Computed values

We ran the Bethe-Salpeter equation (on r2SCAN's bands) on B2P2H7F3 in P1 and found that its binding energy of the lowest singlet exciton by the Bethe-Salpeter equation is 1.694 eV, its height of the first bright exciton above the lowest singlet is 0.000 meV, its separation of the lowest singlet from the first that isn't dark is 0.000 meV, its total oscillator strength of the first bright exciton is 0.15 per nm³, its best-polarised oscillator strength of the first bright exciton is 0.4 per nm³ and its height of the lowest singlet exciton above the lowest triplet is 655.9 meV.
We ran r2SCAN on Li2BaY4Te6 in R3m and found that its volume is 29.6 Å³/atom.
We ran r2SCAN+rVV10 on YGeSbTe4 in Cm and found that its lattice thermal conductivity in its best direction at 300 K by the Boltzmann equation in r2SCAN is 2.59 W/(m K).
We ran HSEsol on Ag3Sn3Ge2P6 in I-43m and found that its volume is 21.5 Å³/atom.